Calculated properties

At the PET-OMat-S (machine-learned potential) level, Ta substituting for Nb (next to 13 Nb and 1 Pd) in Nb2Pd (space group P4/nmm) (1 in 16) shows a substitution energy of 0.0 eV.

At the HSE03 level, SrNiSi2(11-20) (space group No. 160) (thickness t = 7.8 Å) shows an electronic density of states near the Fermi level (within about 0.2 eV) of 0.409 states/eV per atom.

According to r2SCAN meta-GGA, In5Al2P5Sb2 (space group No. 160) has a cell parameter a of 4.220 Å and a c-axis length of 72.67 Å.

According to MGGAC, H substituting for O (site 1 of 3) in Bi2SO6 (space group C2/c) (2.78% H) has a total spin moment m_s of the cell of 1.011 μ_B and a largest local spin magnetic moment μ_spin of 0.446 μ_B.

At the HSE06 hybrid DFT level, WRuCuNi (space group Pmmm) shows an electronic density of states near the Fermi level (within about 0.4 eV) of 0.505 states/eV per atom, a polycrystalline shear modulus in the Voigt-Reuss-Hill approximation of 89.64 GPa, an E_VRH of 241.4 GPa, a mixing energy relative to WRuNi2 and WRuCu2 in the P4/mmm structure of 2.864 meV per atom, a Poisson's ratio (Hill) of 0.347 and a polycrystalline longitudinal elastic wave velocity v_l of 5.369 km s⁻¹.

According to DFT (PBEsol), MnFe3(0001) (space group No. 194) (thickness t = 9.7 Å) (remark: doubtful) has a workfunction of 5.3 eV.

According to r2SCAN meta-GGA, Zr3RuO (space group No. 63) has a ΔH_f of -1.4 eV atom⁻¹.

At the r2SCAN meta-GGA level, a substitutional Mg impurity at the Li site (MgLi) in KLiCu2Br4 (space group No. 23) (1 out of 4) shows a substitution energy of 2.2 eV.